First-principles data

1. strontium zirconium palladium antimonide Sr₂ZrPd₃Sb₄ (P-4m2): r2SCAN meta-GGA states at the Fermi level 0.41 per eV per atom
2. La2Ti2O7 (P21): r2SCAN meta-GGA elastic constant (C11) 305 GPa, elastic constant (C12) 143 GPa, elastic constant (C13) 111 GPa, elastic constant (C22) 230 GPa, elastic constant (C23) 71.1 GPa, elastic constant (C33) 186 GPa
3. rubidium sodium copper oxide RbNa₂CuO₂ (I4mm): r2SCAN meta-GGA energy above hull 0.0 meV/atom, cohesive energy 3.30 eV/atom, density 3.65 g/cm³
4. Th₂CH₂ (P-3m1): r2SCAN meta-GGA volume 15.9 Å³/atom
5. CsVO(SO₄)₂ (P2₁/c): r2SCAN meta-GGA mean Bader charge (Cs) 0.94 e, mean Bader charge (V) 2.34 e, mean Bader charge (S) 4.07 e, mean Bader charge (O) -1.27 e
6. L21 AgAuZn₂: r2SCAN meta-GGA mean Bader basin volume (Ag) 16.9 Å³, mean Bader basin volume (Au) 21.0 Å³, mean Bader basin volume (Zn) 12.1 Å³
7. calcium iridium silicide Ca₂IrSi₂ (C2/m): r2SCAN meta-GGA resistivity times mean free path along worst axis 56.2 ×10⁻¹⁶ Ω m²
8. ordered Ag₂Te₀.₅Se₀.₅ (C2/c): HSE06 hybrid DFT theoretical band gap with spin-orbit coupling 0.07 eV
9. Ta-Nb-Sn compound TaNb₄Sn (C2/m): r2SCAN meta-GGA interband ε2 (0.5 eV) 88, interband ε2 (0.75 eV) 61, interband ε2 (1 eV) 43, interband ε2 (1.25 eV) 35, interband ε2 (1.5 eV) 29, interband ε2 (2 eV) 25
10. CaY4Si3O13 (P63): r2SCAN meta-GGA electron density of states mass 4.9 m_e, effective density of conduction states at 300 K 2.7e+20 per cm³, distance to the next conduction band 0.00 eV, hole mass 3.2 m_e, hole density of states mass 6.3 m_e, effective density of valence states at 300 K 4e+20 per cm³
11. Zr-Pt-Sn compound Zr₂Pt₉Sn (P4/mmm): r2SCAN meta-GGA interband ε2 (3 eV) 23, interband ε2 (5 eV) 9.9
12. Y-Zn-Al compound Y₂Zn₃Al (Fmmm): r2SCAN meta-GGA absorption of a small sphere in water (400 to 700 nm) 25 μm²/μm³, absorption of a small sphere in water (700 to 1350 nm) 6.6 μm²/μm³
13. CaVF6 (P-1): r2SCAN+U quadrupole coupling size (V) 14.3 MHz, highest NQR line (V) 3.06 MHz
14. Nb5B2As (I4/mcm): r2SCAN meta-GGA plasma frequency 3.12 eV, rms Fermi velocity 4.54 ×10⁵ m/s, resistivity times mean free path 25.3 ×10⁻¹⁶ Ω m², lowest plasma frequency 3.11 eV, highest plasma frequency 3.12 eV, resistivity times mean free path along best axis 25.0 ×10⁻¹⁶ Ω m²
15. Ba₇Hf(BO₃)₆ (R-3): r2SCAN meta-GGA mean Bader charge (Ba) 1.63 e, mean Bader charge (Hf) 2.75 e, mean Bader charge (B) 2.39 e, mean Bader charge (O) -1.58 e
16. yttrium iron cobalt silicide YFeCoSi₂ (I-4m2): r2SCAN meta-GGA electrons per atom (filled shells, Y 4d) 2.2, band centre from the Fermi level (filled shells, Y 4d) -2.85 eV, electrons per atom (filled shells, Fe 3d) 7.1, band centre from the Fermi level (filled shells, Fe 3d) -1.73 eV, electrons per atom (filled shells, Co 3d) 8.0, band centre from the Fermi level (filled shells, Co 3d) -2.00 eV
17. sodium lithium iron iodide NaLiFeI₅ (C2/c): r2SCAN+U+rVV10 field gradient Vzz (Na) -0.93 ×10²¹ V/m², field gradient's asymmetry (Na) 0.63, quadrupole coupling size (Na) 2.34 MHz, highest NQR line (Na) 1.24 MHz, field gradient Vzz (Li) -0.168 ×10²¹ V/m², field gradient's asymmetry (Li) 0.19
18. Nb-Ni-In compound NbNi₆In (P4/mmm): r2SCAN meta-GGA field gradient Vzz (Nb) 1.91 ×10²¹ V/m², field gradient's asymmetry (Nb) 0.00, quadrupole coupling size (Nb) 14.8 MHz, highest NQR line (Nb) 2.47 MHz, field gradient Vzz (In) 1.03 ×10²¹ V/m², field gradient's asymmetry (In) 0.00
19. strontium scandium zirconium oxide Sr₂ScZrO₆ (C2/m): HSE06 hybrid DFT sizes of the largest moments within atomic spheres (O) 0.23 μB
20. ordered W₀.₅Mo₀.₅S₂ (P-3m1): r2SCAN+rVV10 theoretical least direct gap slope with log volume -0.99 eV, hydrostatic bulk modulus 40.8 GPa
21. thallium aluminum sulfide Tl₃Al₁₃S₂₁ (Cm): HSE06 hybrid DFT theoretical band gap 4.07 eV
22. BaAgAuGeSe₄ (C2): r2SCAN+rVV10 field gradient Vzz (Ag) -15.2 ×10²¹ V/m², field gradient's asymmetry (Ag) 0.03, field gradient Vzz (Ba) 5.30 ×10²¹ V/m², field gradient's asymmetry (Ba) 0.50, quadrupole coupling size (Ba) 30.2 MHz, highest NQR line (Ba) 15.7 MHz
23. K7BiO2 (Cmmm): HSE06 hybrid DFT theoretical band gap 0.27 eV
24. yttrium iron iodide Y₇FeI₁₂ (R-3): r2SCAN+rVV10 volume 36.4 Å³/atom